Computed values

crystal  case  method  remark  E_vac − E_CBM [eV]
ordered W₀.₅Mo₀.₅S₂  2D sheet, uniaxial ΔL/L0 = +2% along the in-plane direction orthogonal to a shortest lattice vector  PBEsol  -  4.17
Sc2Ge2S5  sheet  PBE  -  5.02
BN  2D sheet, -1% in-plane biaxial strain  PBE  -  1.17
AlP  2D sheet  PBE  -  3.03
TiPt2S2Se4  sheet, -1% uniaxial strain along a shortest lattice vector  SCAN  doubtful  4.87
AlGaIn₄S₆  2D sheet  PBE  doubtful  4.26
MoS₃Se₃W₂  2D sheet, uniaxial ΔL/L0 = +1.2% along the in-plane direction orthogonal to a shortest lattice vector  r2SCAN  doubtful  3.91
ordered In₀.₅Ga₀.₅Se  2D sheet, +0.75% in-plane biaxial strain  PBE  doubtful  4.64
ordered Hg₀.₅Zn₀.₅Br₂  2D sheet, same cell size and shape as CdZnBr₄  MS2  -  4.57
PbBi2Te4  sheet  r2SCAN  -  4.38
ordered PbSnI₃.₅Br₀.₅  2D sheet  PBE  doubtful  4.04
ordered In₀.₇₅Ga₀.₂₅Se  2D sheet, +2% in-plane biaxial strain  PBEsol  doubtful  4.56
ordered GaTe₀.₅Se₀.₂₅S₀.₂₅  2D sheet, -1.2% in-plane biaxial strain  LDA  doubtful  4.06
Cl₂Co  2D sheet  WC  -  6.09
ordered As₂Se₁.₅S₁.₅  2D sheet  PBEsol  doubtful: it relaxed to a cell whose proportions differ from the given one's by over 8%  3.73
SnScSbTe4  sheet  PBEsol+SOC  doubtful  5.27